Formula  Symmetry  System  Method  Remark  Direct multiphonon hole capture cross-section at 300 K, charge state -1 [cm²]  Direct multiphonon hole capture cross-section at 450 K, charge state -1 [cm²]  Nonradiative hole capture coefficient at 300 K, direct multiphonon emission, for a centre initially in charge state -1 [cm³/s]  Thermal activation energy of σ_p near 300 K, hole capture by the defect in charge state -1 [eV]
monoclinic hafnium oxide  #14  Be-on-Hf substitution, spin-polarized, total moment 0 μB at charge state 0 and 1 μB at charge state -1, not the lowest-energy structure but a metastable one at charge state -1  HSE06 + one-dimensional multiphonon theory  it has rearranged away from the named sites; the same atoms are lower as another defect; one charge is never the lowest (negative U); the carrier changes its orbital on the way; one vibration describes it poorly; the host also self-traps holes; other routes probably dominate; such values missed their lab check badly, and real capture can be far faster  1.1e-23  4.2e-21  7.3e-17  0.45